We ran PBEsol + defect scattering theory on antisite aluminum on the scandium sublattice in Al3Sc in Pm-3m, #221 (remark: not checked against measurements) and found that its dilute-limit defect resistivity per at.% is 12.1 μΩ cm per at.%.

We ran PBEsol + defect scattering theory on the tungsten self-interstitial in WSi2 in I4/mmm, #139 (remark: not checked against measurements; only the initial slope, as a whole at.% may add far less; a host atom left its site as it relaxed) and found that its isotropic average of the dilute-limit defect resistivity per at.% is 141 μΩ cm per at.%.

When Zr on Al's site in Al3Zr in I4/mmm (the 4c Al site, D023 structure) is calculated with PBEsol + defect scattering theory (remark: not checked against measurements), the isotropic average of the dilute-limit defect resistivity per at.% is 52.2 μΩ cm per at.%.

When gallium incorporated on the silicon sublattice in CoSi in P2_13, #198 is calculated with PBEsol + defect scattering theory (remark: not checked against measurements; only the initial slope, as a whole at.% may add far less), the dilute-limit defect resistivity per at.% is 51.8 μΩ cm per at.%.